Computed values

| Formula | Space group | Case | Theory | Remark | Result | experimental value |
|---|---|---|---|---|---|---|
| ZrTaCN | R3m, #160 | - | GGA-PBE | - | cell volume per atom 11.8 Å^3/atom | - |
| YVCo₃C | P6/mmm, #191 | - | GGA-PBE | - | formation energy from the elements -0.18 eV per atom | - |
| ordered Ge₂.₅Si₀.₅N₄ | F4̄3m, #216 | (001)-plane biaxial strain: -3% | GGA-PBEsol | - | mean in-plane stress σ∥ (positive = tensile) -15.20 GPa | - |
| CsCl-type ruthenium monosilicide | Pm3̄m, #221 | - | GGA-PBE | - | formation energy from the elements -0.60 eV per atom | RuSi (phase not stated): formation enthalpy -67 kJ/mol (298 K) |
| ordered HgS₀.₅Se₀.₅ | R3̄m, #166 | - | rVV10 | - | formation energy from the elements -0.04 eV per atom | - |
| zinc telluride (ZnTe) | P6₃mc, #186 | - | LDA | - | calculated Eg^dir 1.500 eV | ZnTe (F-43m): band gap 2.3 eV (300 K) |
| LiAsO3 | R-3c | - | MACE-MPA-0 (machine-learned potential) | - | formation energy from the elements -1.46 eV per atom | - |
| LaYAl₂O₆ | Fm3̄m, #225 | - | MACE-MPA-0 (machine-learned potential) | - | cell volume per atom 10.7 Å^3/atom | - |
| CaB2SnO6 | R-3 | - | GGA-PBEsol | - | calculated band gap 3.61 eV | - |
| α-germanium telluride | - | (0001) plane strained biaxially by +2.25%, remaining dimensions unchanged | r2SCAN+SOC | - | calculated Eg^dir 0.856 eV | - |
| Sc₃Al₂InN₆ | P1, #1 | P1 ordering | PET-OMAD-S (machine-learned potential) | - | cell volume per atom 10.5 Å^3/atom | - |
| PbHgSSe | P4/mmm, #123 | - | PET-OMat-S (machine-learned potential) | - | bulk modulus K 50 GPa | - |
| CoCu | P6₃/mmc, #194 | - | GGA-PBEsol | - | average DOS within approximately ±0.2 eV of the Fermi level 0.973 states/eV per atom; average vF 3.220 10⁵ m/s; spin polarisation in the vicinity of the Fermi level -64.42 %; highest spin magnetic moment among all atomic sites 1.528 μB | - |
| manganese distannide (MnSn₂) | I4/mcm, #140 | (100)-plane biaxial strain: -1.5% | GGA-PBEsol | doubtful | total energy per atom referenced to zero strain 6.285 meV per atom | - |
| Sc3Al2N5 | Immm | - | LDA | - | formation energy from the elements -2.20 eV per atom | - |
| Rb2Te | P63/mmc | at 6 GPa | HSE | - | calculated band gap 3.13 eV | Rb2Te (phase not stated) at ambient pressure: band gap 3.3 eV |